First-principles data

Mn3Na2F12 (P2, no. 3) by r²SCAN+U (remark: the magnetic order is undecided) -> net spin moment 0.65 μB/atom
CrOBr (chromium oxybromide) (Pmmn, no. 59) by r2SCAN (remark: the magnetic order is undecided) -> net spin moment 1.00 μB/atom
NbLi2F6 (P-31m, no. 162) by r2SCAN -> net spin moment 0.11 μB/atom
SF2 (sulfur difluoride) (P4_12_12, no. 92) by r²SCAN+D4 -> net spin moment 0.00 μB/atom
MnAlO4H2 (Pm, no. 6) by r2SCAN -> net spin moment 0.00 μB/atom
rhombohedral tin telluride by r2SCAN -> net spin moment 0.00 μB/atom
Mn3Li2F12 (Cmm2, no. 35) by r²SCAN+U (remark: the magnetic order is undecided) -> net spin moment 0.65 μB/atom
ScTlF4 (Cmcm, no. 63) by r²SCAN0 -> net spin moment 0.00 μB/atom
Li2Co3F8 (P4332) by r²SCAN+U (remark: the magnetic order is undecided) -> net spin moment 0.69 μB/atom
wurtzite-derived zinc antimony nitride by r2SCAN -> net spin moment 0.00 μB/atom
SnBa4SbI (Imma, no. 74) by r²SCAN+rVV10 -> net spin moment 0.00 μB/atom
Cs2ReCl6 (Fm-3m) by r2SCAN -> net spin moment 0.00 μB/atom